Computed values

* β-Ti3Au (No. 223): DFT (r2SCAN) ΔHf -0.4 eV atom⁻¹
* CaCuP (No. 194): DFT (r2SCAN) lowest ω_opt(Γ) (< 0 if imaginary) 101.9 cm⁻¹
* ZrS2 (No. 227): hybrid DFT (HSE06) calculated lowest direct band-gap energy E_dir 1.242 eV
* Cd2Mg2SSe3 (Amm2): CAM-B3LYP calculated lowest direct band-gap energy E_dir 5.077 eV, G_VRH 20.34 GPa, VRH Young's modulus 54.16 GPa, ν (Hill average) 0.331, aggregate compressional wave velocity VP 4.371 km s⁻¹, transverse acoustic velocity vT in polycrystalline form 2.195 km s⁻¹
* cubic diamond (C): DFT (LDA) mean high-frequency relative permittivity 5.764, direction-averaged n(0) 2.401, optical anisotropy Δn (ne − no) 0.000 [lab value: electronic permittivity 5.66 (diamond, square of optical refractive index), refractive index 2.4 (diamond, visible); C (graphite, P63/mmc): size of the birefringence 0.5 (single crystal)]
* ScPdNiIn (No. 216): optPBE-vdW (remark: without LO-TO splitting) highest phonon wavenumber at q = 0 (without LO–TO splitting) 212 cm⁻¹
* AgAu2Cu2 (No. 12): EAM (force field) (remark: doubtful: it relaxed to a cell whose proportions differ from the given one's by over 8%) V/N 15 Å³ per atom
* Zn2SiO4 (No. 121): vdW-DF θD from the mean sound velocity 415.8 K [lab value: Zn2SiO4 (willemite, R-3): Debye temperature 815 K (298 K, calorimetric, effective value from room-temperature heat capacity)]